hexagonal La2O3 (space group P-3m1), Y on La's site next to a vacancy of O, charge +1, spin 1/2, on the O site with 6 La at a mean 2.73 Å, about Cs symmetry, nucleus: La with 7 O at 2.35 to 2.78 Å, 6.14 Å from the atom with the most spin, mean of 2 alike
functional: PBEsol on HSE06 geometries
remark: the isotropic part lacks core polarization
A_iso(¹³⁹La): 15.1 MHz
b(¹³⁹La) (A∥ = a_iso + 2b): 0.18 MHz